Simulation summary

Task: estimate the transition-state theory on r2SCAN+rVV10 result for the reaction [C4H7O]* + MoO2Cl2 → Cl* + [C4H7O]MoO2Cl* at a full inhibitor layer of butanal (bound by butanal → C4H7O* + ½ H2; 3.8 per nm²) on clean (0001) facet of Ru (1.57 nm² cell, gas at 10 Pa) (remark: not checked against measurements; from a constrained structure, not a true saddle; the product can fall back, so it assumes a further step that takes 1 s; with estimated vibrations).
Answer: log10 of the net turnover frequency in s⁻¹ at 250 °C, neglecting competing reactions 3.7, log10 of the net turnover frequency in s⁻¹ at 400 °C, neglecting competing reactions 0.3 and log10 of the net turnover frequency in s⁻¹ at 550 °C, neglecting competing reactions -2.2

Q: What does transition-state theory on optB88-vdW//r2SCAN+rVV10 give for the reaction Hf(NMe2)4 → Hf(NMe2)3* + NMe2* (Hf(NMe2)4 = tetrakis(dimethylamido)hafnium) at a full inhibitor layer of dichlorodimethylsilane (bound by SiMe2Cl2 → SiC2H6* + 2 Cl*; 2.0 per nm²) on bare W(110) (1.48 nm² cell, gas at 10 Pa) (remark: not checked against measurements; the inhibitors move aside, over an unknown barrier; the product can fall back, so it assumes a further step that takes 1 s; with estimated vibrations)?
A: The log10 of the net turnover frequency in s⁻¹ at 150 °C, neglecting competing reactions is -5.7, the log10 of the net turnover frequency in s⁻¹ at 250 °C, neglecting competing reactions is -7.6 and the log10 of the net turnover frequency in s⁻¹ at 350 °C, neglecting competing reactions is -9.5.

Q: What does transition-state theory on optB88-vdW//r2SCAN+rVV10 give for the reaction [C4H12NSi]* + Mo(MeCp)(CO)2(NO) → [C4H12NSi]Mo(MeCp)(CO)(NO)* + CO (Mo(MeCp)(CO)2(NO) = dicarbonyl(methylcyclopentadienyl)(nitrosyl)molybdenum) at a full inhibitor layer of bis(dimethylamino)dimethylsilane (bound by SiMe2(NMe2)2 + H* → SiC4H12N* + C2H7N; 2.1 per nm²) on amorphous SiO2 surface with an OH density of 4.1 nm⁻² (1.45 nm² cell, gas at 10 Pa) (remark: not checked against measurements; an unconfirmed saddle; one patch of a glass that a learned potential made; the slab has a lower form; with estimated vibrations)?
A: The log10 of the net turnover frequency in s⁻¹ at 150 °C, neglecting competing reactions is -13.1, the log10 of the net turnover frequency in s⁻¹ at 250 °C, neglecting competing reactions is -10.8 and the log10 of the net turnover frequency in s⁻¹ at 350 °C, neglecting competing reactions is -9.2.

Task: estimate the transition-state theory on ωB97M-V//r2SCAN+rVV10 result for the reaction MoO2(acac)* + H2 → MoHO(OH)(acac)* on amorphous Si3N4 with 4.3 NH2 and 4.3 NH per nm², carrying the product of N-H* + MoO2(acac)2 → N-MoO2(acac)* + Hacac (2.33 nm² cell, gas at 10 Pa) (remark: not checked against measurements; its edge-sharing tetrahedra may be unusually reactive; one patch of a glass that a learned potential made; the precursor's own reaction is doubtful; the product can fall back, so it assumes a further step that takes 1 s; the reference surface relaxed to a lower form; the slab has a lower form; with estimated vibrations).
Answer: log10 of the net turnover frequency in s⁻¹ at 150 °C, neglecting competing reactions -17.5, log10 of the net turnover frequency in s⁻¹ at 250 °C, neglecting competing reactions -16.2, log10 of the net turnover frequency in s⁻¹ at 350 °C, neglecting competing reactions -15.4 and log10 of the net turnover frequency in s⁻¹ at 450 °C, neglecting competing reactions -14.9

Q: What does transition-state theory on optB88-vdW//r2SCAN+rVV10 give for the reaction O-H* + Hf(NMe2)4 → O-Hf(NMe2)3* + HNMe2 (Hf(NMe2)4 = tetrakis(dimethylamido)hafnium) at a full inhibitor layer of 1,2,4-triazole (bound by triazole + OH* → C2H2N3* + H2O; 4.2 per nm²), less one molecule per cell, on amorphous HfO2 surface with an OH density of 6.7 nm⁻² (1.19 nm² cell, gas at 10 Pa) (remark: not checked against measurements; one patch of a glass that a learned potential made; the top may be a constrained point on the way into the layer; with estimated vibrations)?
A: The log10 of the net turnover frequency in s⁻¹ at 150 °C, neglecting competing reactions is -0.3.

Task: estimate the transition-state theory on optB88-vdW//r2SCAN+rVV10 result for the reaction C4H7O2* + H2 → nPrCOOH + H* at a full inhibitor layer of butanoic acid (bound by nPrCOOH → C4H7O2* + ½ H2; 6.1 per nm²) on bare Cu(111) (1.48 nm² cell, gas at 10 Pa) (remark: r2SCAN+rVV10 missed its lab check on layers' densities and losses).
Answer: log10 of the net turnover frequency in s⁻¹ at 150 °C, neglecting competing reactions -5.2, log10 of the net turnover frequency in s⁻¹ at 250 °C, neglecting competing reactions -3.6, log10 of the net turnover frequency in s⁻¹ at 350 °C, neglecting competing reactions -2.6 and log10 of the net turnover frequency in s⁻¹ at 450 °C, neglecting competing reactions -1.8

Q: What does transition-state theory on optB88-vdW//r2SCAN+rVV10 give for the reaction [C6H6N]* + Ru(tmm)(CO)3 → [C6H6N]Ru(tmm)(CO)2* + CO (Ru(tmm)(CO)3 = tricarbonyl(trimethylenemethane)ruthenium) at a full inhibitor layer of aniline (bound by aniline → C6H6N* + H*; 2.7 per nm²) on Al2O3 (amorphous, bare surface) (1.11 nm² cell, gas at 10 Pa) (remark: not checked against measurements; an unconfirmed saddle; one patch of a glass that a learned potential made; with estimated vibrations)?
A: The log10 of the net turnover frequency in s⁻¹ at 150 °C, neglecting competing reactions is -11.6, the log10 of the net turnover frequency in s⁻¹ at 250 °C, neglecting competing reactions is -9.1 and the log10 of the net turnover frequency in s⁻¹ at 350 °C, neglecting competing reactions is -7.5.

Task: estimate the transition-state theory on optB88-vdW//r2SCAN+rVV10 result for the reaction Ru(EtCp)2 → C14H17Ru* + H* (by C-H scission; Ru(EtCp)2 = bis(ethylcyclopentadienyl)ruthenium) at a full inhibitor layer of acetic acid (bound by AcOH + OH* → C2H3O2* + H2O; 3.8 per nm²), less one molecule per cell, on disordered RuO2 layer on Ru(0001), with 3.8 OH per nm² (a model of ruthenium's native oxide) (1.57 nm² cell, gas at 10 Pa) (remark: not checked against measurements; from a constrained structure, not a true saddle; its electronic state is in doubt; one patch of a glass that a learned potential made; the product can fall back, so it assumes a further step that takes 1 s; the reference layer relaxed to a lower form; with estimated vibrations).
Answer: log10 of the net turnover frequency in s⁻¹ at 150 °C, neglecting competing reactions -12.6, log10 of the net turnover frequency in s⁻¹ at 250 °C, neglecting competing reactions -12.9 and log10 of the net turnover frequency in s⁻¹ at 350 °C, neglecting competing reactions -13.2